According to r²SCAN's bands fitted to HSE06's (with spin-orbit coupling), Ge₂Si₂BrCl (space group P3̄m1) (temperature: 300, bands: hse06, carriers: electrons, doping: 19) has a HSE06+SOC band gap of the bands used of 1.23 eV.
At the hybrid DFT (HSE06) level, ZnAl₂SnN₄ (space group I4̄) shows a valence band complexity factor N_v*K* from HSE06 of 1.6, a hole mass m_h along the lowest-mass direction with the HSE06 hybrid functional of 1.08 m_0, a HSE06-calculated hole mass m_h along the highest-mass direction of 1.36 m_0, a HSE06 minimum direct VB1–VB2 splitting near the VBM of 0.02 eV, an assured hole complexity factor calculated with the HSE06 hybrid functional of 1.6 and an assured DOS mass m_d* for holes from HSE06 of 1.73 m_0.
According to Boltzmann equation in r²SCAN+U, perovskite YTiO₃ (remark: without scattering by spins) has a ratio of maximum to minimum directional lattice thermal conductivity at 300 K from the Boltzmann transport equation with r2SCAN+U of 1.09, a r2SCAN+U BTE phonon thermal conductivity κ_ph in the direction of poorest heat conduction at 300 K of 5.83 W/m·K and a r2SCAN+U BTE lattice thermal conductivity κ_lat at 300 K, averaged over x, y and z of 6.03 W/m·K.
At the r²SCAN+U level, TiVO₃ (space group R32) shows a largest atom-resolved magnetic moment of 1.92 μ_B, a magnetic polarization J of 0.00 T and a FM stabilisation energy against the most favourable competing order of -64 meV per magnetic atom.